DFT results

- a free-standing (111) film of 5 cation layers cut from polar orthorhombic (Pca21) Hf0.5Zr0.5O2, polar axis c, Hf and Zr in alternate planes, with 4 × (O added as a peroxide) on each face per 45 Å² cell: r²SCAN+rVV10 (remark: not checked against measurements; the k-mesh can miss a band edge) electron affinity (EA) based on the bulk conduction band edge, on the face with positive polarisation charge 2.92 eV, electron affinity of the P− face measured from the bulk EC 4.03 eV
- free-standing (100) slab of monoclinic (P21/c) HfO2 with 6 cation layers, added O coverage of 1 per 27 Å² on each face, bound as peroxide: r²SCAN+rVV10 (remark: not checked against measurements; the k-mesh can miss a band edge) electron affinity χ referenced to the bulk CBM on the side with the higher vacuum level 4.49 eV, EA (bulk band edge, lower-vacuum-level surface) 3.57 eV
- a free-standing (-111) film of 5 cation layers cut from monoclinic (P21/c) ZrO2, with 3 NH3 taken up on each face per 44 Å² cell: one-shot HSE06 on r²SCAN+rVV10 orbitals and geometries (remark: not checked against measurements; sensitive to the arrangement of H; the k-mesh can miss a band edge) electron affinity E_vac − EC (bulk EC, avg. of both faces) 0.04 eV
- a free-standing (110) film of 4 cation layers cut from rutile (P42/mnm) SnO2, bare: one-shot HSE06 on r²SCAN+rVV10 orbitals and geometries (remark: not checked against measurements; a one-shot gap may be too wide; the k-mesh can miss a band edge) electron affinity χ (two-surface average) 6.27 eV, calculated band gap (counting any surface states) 2.44 eV